Computed values

At the PBEsol on r2SCAN geometries level, Si on Ti's site in amorphous Ti38B25N37 (mean over sites) (remark: not checked against measurements; a learned potential made the glass) shows a substitutional formation energy referenced to bulk Si and bulk Ti of 2.86 eV.
At the r2SCAN-D4//ωB97X-D3(BJ) level, the gas-phase dissociative electron attachment e⁻ + B(OMe) → B⁻ + OCH3 (remark: not checked against measurements) shows a thermodynamic energy threshold E_thr at 0 K of 5.47 eV.
At the r2SCAN+rVV10 on rev-vdW-DF2 geometries level, an ordered monolayer of the thiol C8H18S (R-SH → RS* + ½ H2, R = octyl) on clean Cu(111) single-crystal surface (3.64 molecules per nm², 1 per cell) (remark: not checked against measurements; without the metal adatoms that real thiolates bind) shows an energy change per molecule on reaction of the gas with the uncoated surface (negative if energy is released) of -2.00 eV.
At the ωB97M-V/C-PCM//B3LYP-D4 level, the conversion of CH₃C(O)OOH and Si(OH)(SiH₃)₂(SnH₃) to CH₃COOH and Si(OH)(SiH₃)(SnH₃)(OSiH₃) in an aqueous medium (undissociated molecules at 1 mol/L in pure water, no explicit solvent) (remark: checked against only a few measurements) shows a Gibbs free energy change for the reaction at 25 °C of -518.7 kJ/mol.
According to r2SCAN+rVV10, V_O near the interface of orthorhombic Hf₀.₅Zr₀.₅O₂ with its (100) face on amorphous SiO₂ (5.0 Å into the amorphous SiO2 from interface 1, total charge 0, reaction: Si-Si + H2O → Si-OH + H-Si) (remark: one path at one site in one model; may include a change elsewhere in the stack; not checked against measurements) has an energy of the transition state with respect to the neutral site plus free H₂O of 0.66 eV.
According to scalar-relativistic r2SCAN, the K + Xe system (two neutral atoms in free space) (lowest electronic state found, classical scattering by the repulsive part of the potential, Xe striking K at rest, by laboratory energy) (remark: not checked against measurements) has a −(1/N)(dE/dx)_n at E = 436 eV of 824 eV Å², a −(1/N)(dE/dx)_n at E = 1307 eV of 1400 eV Å², a −(1/N)(dE/dx)_n at E = 4358 eV of 2260 eV Å² and a −(1/N)(dE/dx)_n at E = 13074 eV of 3320 eV Å².
According to GGA-PBEsol, Rh-site Ni impurity at the edge dislocation (b = 1/2⟨110⟩) in Rh [Fm3̄m] (Burgers vector 1/2⟨110⟩, line along ⟨112⟩, glide plane (111), one defect per 9.3 Å of line) (remark: the same calculation in r2SCAN missed its lab check in other metals) has a segregation energy to the dislocation, sign chosen so that positive means attraction of 0.39 eV.
According to transition-state theory on HSE06-D3(BJ)//r2SCAN+rVV10, the reaction O-Hf(C5H5)(NMe2)2* + NH3 → O-Hf(C5H5)(NH2)(NMe2)* + HNMe2 (co-reactant's ligand exchange; following O-H* + HfCp(NMe2)3 → O-Hf(C5H5)(NMe2)2* + HNMe2; the grafted Hf is bonded to one O of the surface) on α-cristobalite SiO2(101) with 4.9 single silanols per nm² (1.63 nm² cell) (remark: r2SCAN+rVV10 missed its lab check on barriers; a higher saddle may lie on the way; a lower path may exist) has a log10 of the number of barrier crossings per second per free site from the gas at 1 Torr, 100 °C of -4.5, a log10 of the number of barrier crossings per second per free site from the gas at 1 Torr, 200 °C of -3.1, a log10 of the number of barrier crossings per second per free site from the gas at 1 Torr, 300 °C of -2.2, a log10 of the number of barrier crossings per second per free site from the gas at 1 Torr, 400 °C of -1.5, a base-10 logarithm of the rate constant (s⁻¹) at 100 °C, with the adsorbed state as the initial state of -2.8 and a base-10 logarithm of the rate constant (s⁻¹) at 200 °C, with the adsorbed state as the initial state of 0.4.